Task: estimate the DFT (r2SCAN) result for NaEu₃(SO₄)₄ [Pm, no. 6].
Answer: E_form -2.27 eV per atom

Task: estimate the DFT (r2SCAN) result for CeCo₁₂B₆ [R3̄m, no. 166].
Answer: E_form -0.26 eV per atom